Simulation summary

Compound  Symmetry  Case  Method  Remark  Adsorption energy of H by BEEF-vdW [eV]
Sc2TaNb20S40  P-1  (001) surface, slab: large  BEEF-vdW, on RPBE's structures  relaxed again to a c axis 7% longer than its try's  -0.36